Simulation summary

Within DFT (r2SCAN), orthorhombic NbNiRhIr [Pmmm, No. 47] is found to have a plasma frequency of 4.29 eV, a rms Fermi velocity of 5.14 ×10⁵ m/s, a resistivity times mean free path of 15.0 ×10⁻¹⁶ Ω m², a lowest plasma frequency of 3.85 eV, a highest plasma frequency of 4.63 eV and a resistivity times mean free path along best axis of 13.3 ×10⁻¹⁶ Ω m².